| Compound | System | Theory | Remark | Maximum Rh-C bond length within the adsorbate [angstrom] | d_C–O of the adsorbed species [angstrom] |
|---|---|---|---|---|---|
| Rh(CH3NC(CH3)NCH2)(CO)2 adsorbed on Rh(111) precovered with 23.5 B per nm² | 1.57 nm² cell | rev-vdW-DF2 | the surface itself rearranges; the layer rearranges into a lower form than its reference; an adsorbed state may be short-lived; the search may have missed a lower arrangement of the layer | 1.94 | 1.15 |